First-principles data

BLYP predicts that a neutral Mg interstitial in MgZn3SeTe3 (space group Cm) (32-atom cell, from the pure elements) (remark: doubtful: it includes the strain energy of another functional's geometry) has a formation energy of 0.7 eV. LDA gives a neutral Ca vacancy in Ca2ScRh7P3 (space group I-4m2) (26-atom cell, from the pure elements) (remark: doubtful: it includes the strain energy of another functional's geometry) a formation energy of 4.5 eV. GAM predicts that a neutral Ga vacancy (4-fold site) in Ca2Pd4Ga3Sn (space group P-4m2) (30-atom cell, from the pure elements) (remark: doubtful: it includes the strain energy of another functional's geometry) has a formation energy of 1.0 eV. HSE06 predicts that a neutral missing Ag atom (next to 2 Ag, 3 Al and 7 Zn) in monoclinic Ag$_{3}$Al$_{2}$Zn$_{4}$ (space group #12) (36-atom supercell, referenced to the pure elements) (remark: doubtful: it includes the strain energy of another functional's geometry) has a formation energy of 0.5 eV. optPBE-vdW predicts that a neutral H interstitial in orthorhombic Ge$_{3}$Zr$_{5}$ (space group #69) (32-atom cell, Ge-rich growth conditions) (remark: doubtful: it includes the strain energy of another functional's geometry) has a formation energy of -1.1 eV. MACE-MPA-0 (machine-learned potential) predicts that a neutral Mn vacancy (next to 2 Ga, 5 Ge and 6 Mn) in Mn4GaGe3 (space group R3) (32-atom cell, from the pure elements) has a formation energy of 0.8 eV. PBEsol predicts that a neutral Cu vacancy (site 2 of 2) in La4Cu3S4O4 (space group Fmm2) (30-atom cell, from the pure elements) (remark: doubtful: it relaxed to a cell whose proportions differ from the given one's by over 8%) has a formation energy of 1.1 eV. r2SCAN gives a neutral Li vacancy in Na2Li2HfO4 (space group C2/m) (27-atom cell, from the pure elements) a formation energy of 4.7 eV. HSE06 predicts that the neutral Pd self-interstitial in tetragonal InPd$_{2}$SiSr (space group #129) (30-atom supercell, referenced to the pure elements) (remark: doubtful: it includes the strain energy of another functional's geometry) has a formation energy of 0.5 eV. LDA predicts that a neutral Ga vacancy (site 2 of 2) in Ga3AlSb4 (space group C2221) (32-atom cell, from the pure elements) (remark: doubtful: it includes the strain energy of another functional's geometry) has a formation energy of 2.6 eV. r2SCAN gives a neutral missing Ir atom in orthorhombic Al$_{5}$AuIrLa (space group #44) (32-atom supercell, referenced to the pure elements) a formation energy of 3.3 eV. BEEF-vdW gives a neutral H interstitial in orthorhombic MoNbTe$_{8}$V$_{2}$ (space group #25) (24-atom supercell, referenced to the pure elements) (remark: doubtful: it includes the strain energy of another functional's geometry) a formation energy of -0.2 eV. SevenNet-0 (machine-learned potential) predicts that a neutral missing Fe atom in tetragonal Cu$_{4}$FeS$_{4}$ (space group #121) (36-atom supercell, referenced to the pure elements) has a formation energy of 1.1 eV. r2SCAN predicts that a neutral missing Cs atom in triclinic Cs$_{2}$Hg$_{2}$SnTe$_{4}$ (space group #2) (36-atom supercell, referenced to the pure elements) (remark: doubtful: it includes the strain energy of another functional's geometry) has a formation energy of 2.6 eV. HSE06 predicts that a neutral missing Ni atom (site 3 of 4) in rhombohedral Ca$_{3}$InNi$_{8}$ (space group #160) (36-atom supercell, referenced to the pure elements) (remark: doubtful: it includes the strain energy of another functional's geometry) has a formation energy of 1.2 eV. PBEsol gives neutral Co on the Cu site in monoclinic AgCo$_{2}$Cu (space group #8) (36-atom supercell, referenced to the pure elements) a formation energy of 0.4 eV.